DFT results

[r2SCAN + spin-orbit coupling] Cr2Rh9Zn (P4/mmm): magnetic anisotropy constant K = 0.071 MJ/m³, magnetic anisotropy ΔE = 0.036 meV per magnetic atom
[r2SCAN + spin-orbit coupling] hexagonal NiCu3 (No. 187): magnetic anisotropy constant K = -0.0080 MJ/m³, magnetic anisotropy ΔE = -0.0022 meV per magnetic atom
[r2SCAN + spin-orbit coupling] tetragonal Sc2HfCo3 (No. 123): magnetic anisotropy constant K = -0.31 MJ/m³, magnetic anisotropy ΔE = -0.060 meV per magnetic atom
[r2SCAN + spin-orbit coupling] Ca2MnPd3Ge4 (P-4m2): magnetic anisotropy constant K = 0.084 MJ/m³, magnetic anisotropy ΔE = 0.099 meV per magnetic atom
[r2SCAN + spin-orbit coupling] CoZn3 (I4/mmm): magnetic anisotropy constant K = 0.11 MJ/m³, magnetic anisotropy ΔE = 0.035 meV per magnetic atom
[r2SCAN + spin-orbit coupling] tetragonal Mn4CoIrSi2 (No. 115): magnetic anisotropy constant K = -2.35 MJ/m³, magnetic anisotropy ΔE = -0.35 meV per magnetic atom
[r2SCAN + spin-orbit coupling] tetragonal Hf2TiFe3 (No. 123): magnetic anisotropy constant K = 0.59 MJ/m³, magnetic anisotropy ΔE = 0.11 meV per magnetic atom
[r2SCAN + spin-orbit coupling] orthorhombic Li4CrO4 (No. 63): magnetic anisotropy constant K = 0.0023 MJ/m³, magnetic anisotropy ΔE = 0.0012 meV per magnetic atom
[r2SCAN + spin-orbit coupling] MnO2 (P42/m): magnetic anisotropy constant K = -0.058 MJ/m³, magnetic anisotropy ΔE = -0.015 meV per magnetic atom
[r2SCAN + spin-orbit coupling] monoclinic Ni4RuPt3 (No. 12): magnetic anisotropy constant K = 4.42 MJ/m³, magnetic anisotropy ΔE = 0.57 meV per magnetic atom, anisotropy field = 16 T, magnetic hardness parameter √(K/(μ₀M_s²)) = 3.43, theoretical maximum energy product = 94 kJ/m³
[r2SCAN + spin-orbit coupling] tetragonal MgNiRh14 (No. 123): magnetic anisotropy constant K = 0.27 MJ/m³, magnetic anisotropy ΔE = 0.37 meV per magnetic atom
[r2SCAN + spin-orbit coupling] hexagonal CrPdP (No. 189): magnetic anisotropy constant K = 0.098 MJ/m³, magnetic anisotropy ΔE = 0.026 meV per magnetic atom, anisotropy field = 0.28 T, magnetic hardness parameter √(K/(μ₀M_s²)) = 0.40, theoretical maximum energy product = 132 kJ/m³
[r2SCAN + spin-orbit coupling] orthorhombic CoNiP2 (No. 26): magnetic anisotropy constant K = 0.014 MJ/m³, magnetic anisotropy ΔE = 0.0041 meV per magnetic atom
[r2SCAN + spin-orbit coupling] monoclinic Cr7Se8 (No. 12): magnetic anisotropy constant K = 0.14 MJ/m³, magnetic anisotropy ΔE = 0.036 meV per magnetic atom, anisotropy field = 0.34 T
[r2SCAN + spin-orbit coupling] Mn2CoAl3 (P4/mmm): magnetic anisotropy constant K = 0.046 MJ/m³, magnetic anisotropy ΔE = 0.011 meV per magnetic atom
[r2SCAN + spin-orbit coupling] orthorhombic SrCoO2Br (No. 63): magnetic anisotropy constant K = 0.016 MJ/m³, magnetic anisotropy ΔE = 0.0096 meV per magnetic atom
[r2SCAN + spin-orbit coupling] orthorhombic TaMnB3 (No. 63): magnetic anisotropy constant K = 1.21 MJ/m³, magnetic anisotropy ΔE = 0.34 meV per magnetic atom
[r2SCAN + spin-orbit coupling] tetragonal Co2MnGa (No. 123): magnetic anisotropy constant K = -0.076 MJ/m³, magnetic anisotropy ΔE = -0.0073 meV per magnetic atom
[r2SCAN + spin-orbit coupling] monoclinic Fe2PdPt6 (No. 12): magnetic anisotropy constant K = 3.94 MJ/m³, magnetic anisotropy ΔE = 1.6 meV per magnetic atom, anisotropy field = 13 T, magnetic hardness parameter √(K/(μ₀M_s²)) = 2.83, theoretical maximum energy product = 123 kJ/m³
[r2SCAN + spin-orbit coupling] trigonal BaSrNi3 (No. 156): magnetic anisotropy constant K = 0.027 MJ/m³, magnetic anisotropy ΔE = 0.0071 meV per magnetic atom
[r2SCAN + spin-orbit coupling] orthorhombic Ag2ZnFeF7 (No. 74): magnetic anisotropy constant K = 0.0052 MJ/m³, magnetic anisotropy ΔE = 0.0048 meV per magnetic atom
[r2SCAN + spin-orbit coupling] trigonal MgMnSnF6 (No. 149): magnetic anisotropy constant K = -0.0063 MJ/m³, magnetic anisotropy ΔE = -0.0051 meV per magnetic atom
[r2SCAN + spin-orbit coupling] monoclinic Sr6ZnRu2O12 (No. 12): magnetic anisotropy constant K = 0.063 MJ/m³, magnetic anisotropy ΔE = 0.057 meV per magnetic atom
[r2SCAN + spin-orbit coupling] NiRhCu (P3m1): magnetic anisotropy constant K = 0.66 MJ/m³